Computed values

crystal  symmetry  case  theory  remark  result  experiment
ReRu3  P6_3/mmc, #194  (0001) facet, 4.3 Å thick  optB88-vdW  doubtful: it includes the strain energy of another functional's geometry  γ_surf 2.78 J/m²  -
ordered Ge0.5Si0.5O2  Cmmm, #65  F_i[0], periodic cell with 24 atoms  DFT (PBEsol)  -  largest displacement magnitude among host-lattice atoms 0.795 Å  -
La2MnSb4  P-4m2, #115  La_i[0], periodic cell with 28 atoms  DFT (r2SCAN)  -  largest displacement magnitude among host-lattice atoms 0.284 Å  -
LiInS2  -  film, in (11-20) orientation,, ~8 Å thick, indexed on the ordered crystal's axes  HSE06@PBE  -  ionization potential (IP) 7.08 eV  -
MnBi  P6_3/mmc, #194  (10-10) facet, 3.7 Å thick  DFT (PBE)  -  density of states N(E) averaged over approximately E_F ± 0.2 eV 0.488 states/eV per atom; spin polarization near E_F -43.43 %; maximum local spin moment 3.515 μB  -
ordered Ga0.4Al0.6Sb  R3m, #160  O_i[0], 30-atom supercell, elemental reference states  DFT (PBE)  doubtful  E_form -2.45 eV  -
tetragonal ZrH2  -  B_i[0], periodic cell with 24 atoms  DFT (r2SCAN)  -  density of states N(E) averaged over approximately E_F ± 0.4 eV 0.260 states/eV per atom  -
Ba2NaOsO6  Fm-3m, #225  -  WC  doubtful  density of states N(E) averaged over approximately E_F ± 0.4 eV 0.404 states/eV per atom  -
Mg6SnZnO8  C2/m, #12  -  MACE-MPA-0 (machine-learned potential)  -  isotropic shear modulus μ (Hill approximation) 65.56 GPa; modulus of elasticity (Hill average) 169.9 GPa; Voigt-Reuss-Hill Poisson ratio ν_VRH 0.296  -
ordered Sc0.8In0.2N  C2/m, #12  (1 0 0) facet, 9.2 Å thick  DFT (PBEsol)  -  average nearest-neighbor distance ⟨d_NN⟩ 2.074 Å; slab thickness between the outermost nuclei 7.913 Å; shortest interatomic contact 2.000 Å  -
Cd2PCl  P3m1, #156  -  DFT (r2SCAN)  -  formation energy from the elements -0.48 eV/atom  -
ordered Zr0.5Ti0.5Si2  F222, #22  (1 1 0) facet, 8.6 Å thick  RPBE  -  density of states N(E) averaged over approximately E_F ± 0.2 eV 0.618 states/eV per atom  -
L12 MnPt3  Pm-3m  (111) surface, 4.4 Å film  DFT (PBE)  doubtful: it includes the strain energy of another functional's geometry  γ_surf 1.53 J/m²  -
NbWC2  P4/mmm  (110) surface, 8.8 Å film  optB86b-vdW  -  density of states N(E) averaged over approximately E_F ± 0.2 eV 0.538 states/eV per atom  -
TiTaRu2  P4/mmm, #123  (1 1 0) facet, 8.7 Å thick  DFT (PBE)  doubtful: it includes the strain energy of another functional's geometry  γ_surf 2.20 J/m²  -
CuPt-ordered GaAs0.5Sb0.5  -  Sn_Ga (next to 1 As and 3 Sb), on 1 of 14 sublattice sites  DFT (PBE)  -  unit-cell parameter a 4.282 Å; cell parameter along the c axis 20.85 Å; doped-site bond distance d_avg, averaged over the 4 nearest neighbours 2.773 Å; relative change in mean atomic volume 2.683 %  -
fluorite-type PtAl2  Fm-3m  -  DFT (PBE)  -  density of states N(E) averaged over approximately E_F ± 0.4 eV 0.396 states/eV per atom  -
rhombohedral GeSe  -  V_Se[0], periodic cell with 32 atoms  hybrid DFT (HSE06)  -  calculated largest E_g near the Fermi energy 0.606 eV; calculated gap between the highest occupied and lowest unoccupied levels 0.606 eV  undoped GeSe (orthorhombic, Pnma): band gap = 1.16 eV
SrAu2  P6/mmm, #191  -  r²SCAN+rVV10  -  density of states N(E) averaged over approximately E_F ± 0.2 eV 0.303 states/eV per atom; mean carrier speed at the Fermi energy 8.490 10⁵ m/s  -
Cu2Al3  R-3m, #166  -  DFT (PBEsol)  doubtful: it includes the strain energy of another functional's geometry  formation energy from the elements -0.07 eV/atom  -
HfTiO4  P-421m  (100) surface, 7.1 Å film  DFT (PBEsol)  -  ionization potential (IP) 7.60 eV  -
BeZnS2  P3m1, #156  Be_Zn[0], 36-atom simulation cell, -3% equibiaxial strain parallel to (0001)  DFT (PBE)  -  average nearest-neighbor outward relaxation at the defect site -0.167 Å; largest displacement magnitude among host-lattice atoms 0.198 Å  -
spinel Zn2SnO4  Fd-3m, #227  -  DFT (PBEsol)  -  formation energy from the elements -1.50 eV/atom  -
BiSbSe2Te  R3m  sheet, 3 layers  HSE06@PBE  -  ionization potential (IP) 5.45 eV  -